{"formula": "chromium phosphide", "sg": "No. 109", "case": "using the VP cell parameters", "xc": "CHGNet 0.3.0 (machine-learned potential)", "lowest optical phonon at the zone centre (negative if imaginary) [cm⁻¹]": 87.32}